{"compound": "Ca2AgSi3", "space_group": "Fmmm", "system": "substitutional As impurity at the Si site (site 2 of 2), 1 out of 12", "method": "PET-OMat-S (machine-learned potential)", "substitution energy E_sub [eV]": -0.1}
{"compound": "CoPt2O6", "system": "(10-10) film, ca. 13 Å thick, in the ordered crystal's own setting, outermost O sites occupied by S", "method": "GGA-PBEsol", "WF [eV]": 5.6}